Simulation summary

* wurtzite AlN (P63mc), pair made of calcium substituting for aluminum and a vacancy on the nitrogen sublattice, charge +1, spin 1/2, about Cs symmetry, nucleus: Al with 3 N at 1.82 to 1.84 Å, 3.75 Å from the atom with the most spin: r2SCAN on HSE06 geometries ²⁷Al CQ 24.5 MHz, site spin magnetisation (Voronoi-cell integration) 0.057 electrons